RuLa5Te4(001) surface (space group I4/m, #87), 12.8 Å film / HSE / density of states within about 0.2 eV of the Fermi level 0.407 states/eV per atom
V6Au, (10-10) film, about 10 Å thick ({541} on the underlying cubic axes) / HSE / density of states within about 0.2 eV of the Fermi level 0.699 states/eV per atom
PtVS2Se2 (space group C2/m, #12), 2D sheet, 2 layers / DFT-LDA / density of states within about 0.2 eV of the Fermi level 0.551 states/eV per atom / spin polarisation near the Fermi level -10.99 % / largest spin moment on one atom 0.565 μB
WV8(101) surface (space group I4/mmm, #139), 8.5 Å film / HSEsol / density of states within about 0.2 eV of the Fermi level 0.926 states/eV per atom
Sn2CuPdLa(010) surface (space group P2_1/m, #11), 8.9 Å film / mBEEF / density of states within about 0.2 eV of the Fermi level 0.600 states/eV per atom
V8Mo4Cr (space group C2/m), (100) surface, 8.5 Å film / WC / density of states within about 0.2 eV of the Fermi level 1.061 states/eV per atom
YB2C2 (space group I4/mcm), (101) surface, 12.7 Å film / TASK / density of states within about 0.2 eV of the Fermi level 0.128 states/eV per atom
Sr4Zn (space group I4/m), (101) surface, 7.5 Å film / BEEF-vdW / density of states within about 0.2 eV of the Fermi level 1.265 states/eV per atom
Ga3Co2V(110) surface (space group P4/mmm, #123), 5.9 Å film / r²SCAN (remark: doubtful) / density of states within about 0.2 eV of the Fermi level 0.473 states/eV per atom / spin polarisation near the Fermi level 7.46 % / largest spin moment on one atom 1.961 μB
RhLaCa2 (space group Cmcm, #63) / vdW-DF3-opt1 / density of states within about 0.2 eV of the Fermi level 0.665 states/eV per atom
YTiNbIr2 (space group I-4m2), (100) surface, 6.5 Å film / MS-PBEl / density of states within about 0.2 eV of the Fermi level 1.027 states/eV per atom
TiSi(010) surface (space group Cmcm, #63), 4.7 Å film / vdW-DF2 / density of states within about 0.2 eV of the Fermi level 0.640 states/eV per atom